Computed values

mBEEF predicts that a neutral V_Ag center (next to 7 Ag, 2 Au and 3 Pd) in PdAuAg₄ intermetallic (C2/m) (supercell size: 36 atoms, reference: pure elements) (remark: doubtful: it includes the strain energy of another functional's geometry) has a formation energy of 0.75 eV.
DFT (PBEsol) predicts that a neutral Nᵢ center in Sr₂MgZn₄Si₃ (strontium magnesium zinc silicide) (P-4m2) (supercell size: 30 atoms, reference: pure elements) has a formation energy of -0.06 eV.
r²SCAN+SOC predicts that a neutral Ga_Sn center in Ga₅AlSn intermetallic (P4/mmm) (supercell size: 28 atoms, reference: pure elements) has a formation energy of -0.04 eV.
DFT (LDA) predicts that a neutral V_S center (site 2 of 4) in Mg₃Pb₄S₇ (magnesium lead sulfide) (R-3m) (supercell size: 42 atoms, reference: pure elements) (remark: doubtful: it includes the strain energy of another functional's geometry) has a formation energy of 2.16 eV.
rVV10 predicts that a neutral S vacancy (site 3 of 3) in Sn4S3Se4Te (Pm) (24-atom cell, from the pure elements) has a formation energy of 1.36 eV.
optPBE-vdW predicts that a neutral V_As center (site 3 of 5) in Al₇P₂As₅ (Cm) (supercell size: 42 atoms, reference: pure elements) (remark: doubtful: it includes the strain energy of another functional's geometry) has a formation energy of 3.70 eV.
PET-MAD-S 1.6 (machine-learned potential) predicts that a neutral V_Cr center (14-fold site) in Ta₁₃Cr₃ intermetallic (Amm2) (tantalum-rich, 32 atoms/cell) has a formation energy of 3.01 eV.
DFT (PBEsol) gives a neutral V_Na center in Na₆OTe₂ (P-3m1) (supercell size: 27 atoms, reference: pure elements) a formation energy of 2.28 eV.
DFT (r2SCAN) gives a neutral O interstitial in Ir8Pt (I4/mmm) (27-atom cell, Ir-rich) (remark: doubtful) a formation energy of 2.67 eV.
rev-vdW-DF2 predicts that a neutral Sb_In center (site 4 of 5) in In₅SnSb₃Te (P1) (supercell size: 30 atoms, reference: pure elements) (remark: doubtful: it includes the strain energy of another functional's geometry) has a formation energy of 1.07 eV.
DFT (r2SCAN) predicts that a neutral Sb_Te center (site 1 of 2) in La₈SnSb₃Te₄ (R-3m) (supercell size: 32 atoms, reference: pure elements) has a formation energy of 0.69 eV.
PET-OMat-S (machine-learned potential) gives a neutral Ca interstitial in Ca2MgPd3Sb4 (P-4m2) (30-atom cell, from the pure elements) a formation energy of 0.86 eV.